first intermediate in the aqueous cleavage of the Sb-O bond of Sb(OH)2-OSb(OH)2 (a cluster model of the native oxide of a III-V compound of Sb) by HF with H3O⁺, 3 further explicit waters, etchant at 1 mol/L, its parts already together, associative path; at this point: adduct / ωB97M-V/SMD//B3LYP-D4 / Wiberg bond index (WBI) for the Sb-O bond to the departing group 0.67 / intrinsic atomic orbital partial charge on the central antimony atom 1.66 e / leaving O atom charge (IAO) -0.96 e / Wiberg bond index (WBI) for the new Sb-F bond 0.39
second transition state in the aqueous cleavage of the Sb-O bond of Sb(OH)2-OSb(OH)2 (a cluster model of the native oxide of a III-V compound of Sb) by HF2⁻, 3 further explicit waters, etchant at 1 mol/L, associative path; at this point: 2 H transfers / ωB97M-V/SMD//B3LYP-D4 / Wiberg bond index (WBI) for the Sb-O bond to the departing group 0.46 / intrinsic atomic orbital partial charge on the central antimony atom 1.61 e / leaving O atom charge (IAO) -0.95 e
first intermediate in the aqueous cleavage of the Sb-O bond of Sb(OH)2-OSb(OH)2 (a cluster model of the native oxide of a III-V compound of Sb) by HF, 3 further explicit waters, etchant at 1 mol/L, associative path; at this point: adduct / ωB97M-V/SMD//B3LYP-D4 / Wiberg bond index (WBI) for the Sb-O bond to the departing group 0.53 / intrinsic atomic orbital partial charge on the central antimony atom 1.61 e / leaving O atom charge (IAO) -1.01 e / Wiberg bond index (WBI) for the new Sb-F bond 0.32
second intermediate in the aqueous cleavage of the Sb-O bond of Sb(OH)2-OSb(OH)2 (a cluster model of the native oxide of a III-V compound of Sb) by HF, 3 further explicit waters, etchant at 1 mol/L, associative path; at this point: adduct / ωB97M-V/SMD//B3LYP-D4 / Wiberg bond index (WBI) for the Sb-O bond to the departing group 0.32 / intrinsic atomic orbital partial charge on the central antimony atom 1.66 e / leaving O atom charge (IAO) -0.87 e / Wiberg bond index (WBI) for the new Sb-F bond 0.45
second transition state in the aqueous cleavage of the Sb-O bond of Sb(OH)2-OSb(OH)2 (a cluster model of the native oxide of a III-V compound of Sb) by water, 3 further explicit waters, in pure water, associative path; at this point: H transfer / ωB97M-V/SMD//B3LYP-D4 / Wiberg bond index (WBI) for the Sb-O bond to the departing group 0.48 / intrinsic atomic orbital partial charge on the central antimony atom 1.58 e / leaving O atom charge (IAO) -1.03 e
second intermediate in the aqueous cleavage of the Sb-O bond of Sb(OH)2-OSb(OH)2 (a cluster model of the native oxide of a III-V compound of Sb) by HF2⁻, 3 further explicit waters, etchant at 1 mol/L, associative path; at this point: adduct / ωB97M-V/SMD//B3LYP-D4 / Wiberg bond index (WBI) for the Sb-O bond to the departing group 0.30 / intrinsic atomic orbital partial charge on the central antimony atom 1.64 e / leaving O atom charge (IAO) -0.88 e / Wiberg bond index (WBI) for the new Sb-F bond 0.43